DFT-r2SCAN gives the recoil ejection of Br from the surface of initially adsorbate-free Cu(110) slab with Br added at an areal density of 5.6 nm⁻² (kick along the outward normal to the Br atom, which has 2 Br-Cu bonds to the surface and is outermost, 0.72 nm² cell at 0 K) a mean Br-Cu bond length between it and the substrate before the kick of 2.36 Å, a q$_{Bader}$ of the kicked Br (before the kick) of -0.42 e and an average Bader charge on the bonded Cu neighbours prior to recoil of 0.18 e.